{"compound": "α-cristobalite SiO2(101) with 4.9 single silanols per nm²", "system": "band of the O-H stretch of weakly hydrogen-bonded OH bonded to Si (one mode per cell) at the reacting site after the step O-Mo(NMe2)3* → O-MoH(NMe2)2* + MeN=CH2 (earlier: Mo(NMe2)4 binds at O-H and loses NMe2 as HNMe2), 1.6 nm² cell", "method": "GGA-PBEsol", "remark": "such values missed their lab check in r2SCAN+rVV10; the product may have lower forms", "harmonic wavenumber [cm-1]": 3012}
{"compound": "CHCCCH adsorbed on Ir(100)", "method": "rev-vdW-DF2", "remark": "this method missed its lab check on binding energies", "harmonic free energy of adsorption at 10 Pa (200 °C) [eV]": -3.80, "harmonic free energy of adsorption at 10 Pa (300 °C) [eV]": -3.51, "harmonic free energy of adsorption at 10 Pa (400 °C) [eV]": -3.22}
{"compound": "aminated m-HfO2(001) surface with bridging NH2 and bridging OH coverages of 3.8 and 3.8 nm⁻², respectively", "system": "O atom (bonded to Ru, and to Hf of the surface) of intact adsorbed RuO4, θ = 0.95 nm⁻²", "method": "r²SCAN on r²SCAN+rVV10 geometries", "remark": "the surface is metastable, as it has a lower form; less sure, as electrons probably drifted into a level that the hole pulls down", "Bader charge of O (with the core hole, counting its charge) [e]": -0.54, "adsorbate's gain of Bader electrons with the core hole (which overstates the charge transfer)": 0.59}
{"compound": "clean Ru(0001)", "system": "F atom (bonded to C; F-C 1.35 Å; one of 3 alike) of intact adsorbed hexafluoroacetylacetone (enol), θ = 0.99 nm⁻²", "method": "RPBE ΔSCF on r²SCAN+rVV10 geometries", "remark": "not checked against measurements", "core-level F 1s binding-energy shift (relative to F bonded to C in gaseous Hhfac, F-C 1.35 Å, after adding the adsorbate-free surface's work function) [eV]": -2.22}
{"compound": "c-elemental silicon", "system": "Te–S complex (Te(Si)–S(Si)), lowest-energy configuration for each charge state", "method": "HSE", "change in formation energy at a hydrostatic volume change of -1.5% (charge +1, Fermi level at the valence band top) [meV]": 108, "change in formation energy at a hydrostatic volume change of +1.5% (charge +1, Fermi level at the valence band top) [meV]": -109, "change in formation energy at -2% biaxial strain in the (001) plane in the most favourable orientation (charge +1, Fermi level at the valence band top) [meV]": 183, "change in formation energy at +2% biaxial strain in the (001) plane in the most favourable orientation (charge +1, Fermi level at the valence band top) [meV]": -109, "change in formation energy at -1% strain under uniaxial stress along [110] in the most favourable orientation (charge +1, Fermi level at the valence band top) [meV]": 66, "change in formation energy at +1% strain under uniaxial stress along [110] in the most favourable orientation (charge +1, Fermi level at the valence band top) [meV]": -42}
{"compound": "amorphous Ga2O3", "system": "O atom (bonded to 3 Ga; 3.59 Å from the defect) at an O vacancy holding one H (charge +1; as H on metal; the missing O was bonded to 3 Ga; nearest metals Ga at 1.7 Å, Ga at 2.1 Å, Ga at 2.3 Å, Ga at 3.3 Å and Ga at 3.3 Å)", "method": "LAK on r²SCAN geometries", "remark": "such values missed their lab check; a learned potential made the glass", "quadrupole coupling C_Q of ¹⁷O [MHz]": 5.42}